Computed values

| Formula | Space group | Theory | Result |
|---|---|---|---|
| La3Rh2In3 | C2/m | r2SCAN meta-GGA | single-crystal elastic constant C46 -1.3 GPa |
| RbAl3P6O20 | C2221 | r2SCAN meta-GGA | average QTAIM atomic volume of Rb 27.5 Å^3; average QTAIM atomic volume of Al 3.3 Å^3; average QTAIM atomic volume of P 2.8 Å^3; average QTAIM atomic volume of O 16.3 Å^3 |
| BaMg3Pt2 | C2/m | r2SCAN meta-GGA | resistivity–mean free path product along the worst axis 45.6 ×10⁻¹⁶ Ω m² |
| Hf2ZnP | P21/m | r2SCAN meta-GGA | mean atomic volume 16.9 Å³ per atom |